Simulation summary

We ran PBEsol on Ta2C (P-31m) and found that its formation energy is -0.62 eV per atom. Measurements on Ta2C (cph metal sublattice) find a formation enthalpy of -210 kJ/mol, or -0.72 eV/atom (298 K).
We ran PBEsol on In5Sn (Cmmm) and found that its formation energy is 0.00 eV per atom.